Simulation summary

At the r²SCAN level, CdAl2ThO6 in R32, no. 155 shows a ρ of 7.85 g/cc, an energy relative to the most stable decomposition products of 70 meV/atom and a cohesive energy (E_coh) of 6.22 eV per atom. At the r2SCAN+U level, Sr7V2O10 in I4/mmm, no. 139 shows a ρ of 4.93 g/cc and a N(E_F) of 0.159 per eV per atom. At the HSEsol level, ZrIBr2 in C2/m shows a mean atomic volume of 33.4 Å³ per atom. At the r²SCAN level, K2FeH7 in Imm2, no. 44 (remark: the magnetic order is undecided) shows a net magnetization of 0.00 μB per atom. At the PBEsol against the same mixture level, NaNi2GeO6 in C2/m (compare: mixture) shows a PBEsol decomposition energy ΔE_decomp (compound minus competing-phase mixture) of -2 meV/atom. At the HSE level, BiAuBr6 in P42/m, no. 84 shows a calculated band gap E_g of 1.82 eV. At the DD-r2SCANH with spin-orbit coupling level, Cs2P4O11 in C2, no. 5 shows a calculated band gap E_g of 9.60 eV. At the r²SCAN level, beta-BaZn2As2 in I4/mmm shows a ρ of 6.02 g/cc, an energy relative to the most stable decomposition products of 28 meV/atom and a cohesive energy (E_coh) of 2.96 eV per atom.